DFT results

compound  symmetry  case  measured  method  theoretical band gap Eg [eV]
MoPd₄ intermetallic  #87  +3% (001) biaxial strain, out-of-plane dimension fixed  -  HSE06  0.00
aluminum phosphate  #65  -  AlPO4 (phase not stated): optical gap = 8.1 eV  PBEsol  3.18